{"formula": "NiSi(010) (clean surface, Pnma indexing, b = shortest axis)", "case": "C atom (bonded to 3 H and In; one of 2 alike) of intact adsorbed InMe3, surface concentration Γ = 0.89 nm⁻²", "xc": "r²SCAN+rVV10", "remark": "the thin slab distorts; the surface is metastable, as it has a lower form; partly dissociated, with a bond stretched by over 18%; at best metastable, as a reacted form is lower", "bond distance R(C–H) [Å]": 1.09, "bond distance R(C–In) [Å]": 2.16, "vertical position with respect to the top non-H surface atom prior to adsorption [Å]": 3.5}
{"formula": "OH-terminated amorphous HfO2 (6.7 OH nm⁻²)", "case": "C atom (bonded to 2 H and 2 C; one of 2 alike) of intact adsorbed trimethyl(pyrrolidino)silane, surface concentration Γ = 0.84 nm⁻²", "xc": "r²SCAN+rVV10", "remark": "one small patch, and a learned potential made the glass", "bond distance R(C–H) [Å]": 1.09, "shortest C–C bond length [Å]": 1.54, "maximum C–C bond length [Å]": 1.55, "vertical position with respect to the top non-H surface atom prior to adsorption [Å]": -0.2}
{"formula": "Si(100)-(2×1) with one OH and one H coadsorbed on each dimer in a non-alternating arrangement along the row", "case": "C atom (in C9H24HfN3; bonded to 3 H and C; one of 3 alike) of the adsorbed product of the step O-H* + Hf(NEtMe)4 → O-Hf(NEtMe)3* + HNEtMe, surface concentration Γ = 0.85 nm⁻²", "xc": "r²SCAN+rVV10", "remark": "the product may have lower forms", "bond distance R(C–H) [Å]": 1.09, "bond distance R(C–C) [Å]": 1.52, "vertical position with respect to the top non-H surface atom prior to adsorption [Å]": 2.2}
{"formula": "pristine ruthenium (0001) substrate", "case": "C atom (in C4H9S; bonded to 2 H, C and S) of reacted BuSH (split into C4H9S (on Ru) and H (on Ru)), surface concentration Γ = 0.99 nm⁻²", "xc": "r²SCAN+rVV10", "remark": "other products may be lower", "bond distance R(C–H) [Å]": 1.09, "bond distance R(C–C) [Å]": 1.52, "bond distance R(C–S) [Å]": 1.84, "vertical position with respect to the top non-H surface atom prior to adsorption [Å]": 3.5}